hcp titanium | PBE (remark: without LO-TO splitting) | maximum zone-center phonon frequency (no LO-TO splitting) 181 cm⁻¹
Fe₅Co₄Pt₂Ni₃ (space group P4mm) | EAM (force field) (remark: without LO-TO splitting) | maximum zone-center phonon frequency (no LO-TO splitting) 291 cm⁻¹
Si₂C₃ (space group I4̄m2), -2.4% uniaxial strain along [001] | PBEsol (remark: without LO-TO splitting) | maximum zone-center phonon frequency (no LO-TO splitting) 1021 cm⁻¹
ordered Ta₀.₅Nb₀.₅Ru (space group P4/mmm), -3.6% biaxial strain in the (001) plane, other dimensions held | PBE (remark: without LO-TO splitting) | maximum zone-center phonon frequency (no LO-TO splitting) 223 cm⁻¹
ordered Hf₀.₂₅Zr₀.₇₅Se₂ (space group P3̄m1), +1.6% biaxial strain in the (0001) plane | PET-OMat-S+D3(BJ) (machine-learned potential) (remark: without LO-TO splitting) | maximum zone-center phonon frequency (no LO-TO splitting) 246 cm⁻¹
ordered PbS₀.₂₅Se₀.₇₅ (space group P4/mmm) | PBEsol (remark: without LO-TO splitting) | maximum zone-center phonon frequency (no LO-TO splitting) 172 cm⁻¹
Sr2ZrPbO6 (space group P4/mmm) | MACE-MPA-0 (machine-learned potential) (remark: without LO-TO splitting) | maximum zone-center phonon frequency (no LO-TO splitting) 725 cm⁻¹
HfWN2 (space group P-6m2) | PET-OMat-S (machine-learned potential) (remark: without LO-TO splitting) | maximum zone-center phonon frequency (no LO-TO splitting) 548 cm⁻¹